Computed values

Q: What does HSE give for SnIn2GeS4 (P2/m)?
A: The energy of formation is -0.29 eV/atom.

Q: What does SevenNet-0 (machine-learned potential) give for ordered InP0.5As0.5 (P3m1) (+2.4% (0001) biaxial strain) (remark: without LO-TO splitting)?
A: The top optical phonon is 302 cm-1.

Q: What does SG4 give for BiPbPtO6 (P312)?
A: The lowest optical phonon at the zone centre (negative if imaginary) is 66.32 cm⁻¹.

Task: estimate the GLLB-SC result for β-aluminum titanate ([001] axis strained uniaxially by +2%).
Answer: calculated band gap 5.27 eV

Q: What does GGA-PBEsol give for Sn2CdCuSb4 (I-4)?
A: The energy of formation is 0.06 eV/atom.

Q: What does GGA-PBEsol give for La2LiC3O9F (P-6m2)?
A: The elastic constant C33 is 180.8 GPa, the elastic constant C44 is 21.07 GPa, the Poisson's ratio (Hill average) is 0.341, the longitudinal speed of sound in a polycrystal is 5.788 km/s, the transverse speed of sound in a polycrystal is 2.847 km/s and the elastic Debye temperature is 419.9 K.

Q: What does r²SCAN give for Cd2Zn5Te7 (R3m)?
A: The energy of formation is -0.55 eV/atom.

Task: estimate the r²SCAN result for Sn2Cu (Pnnm).
Answer: energy of formation 0.14 eV/atom

Task: estimate the r2SCAN+D3(BJ) result for Sn2RbCsO3 (R-3m).
Answer: calculated band gap 1.34 eV

Task: estimate the Stillinger-Weber (force field) result for HgCd5Se4Te2 (P3m1) ([11-20] axis strained uniaxially by +1.5%).
Answer: energy relative to the unstrained cell 1.317 meV/atom and uniaxial stress, positive in tension 0.949 GPa

Task: estimate the r²SCAN result for Ru7Mo (Cmm2).
Answer: lattice constant a 5.440 Å, lattice constant b 8.576 Å, lattice constant c 4.711 Å, density 12.14 g/cm³ and mean distance to the nearest neighbour 2.647 Å

Task: estimate the GGA-PBEsol result for AgYCa2Se4 (P2/m).
Answer: calculated band gap 0.55 eV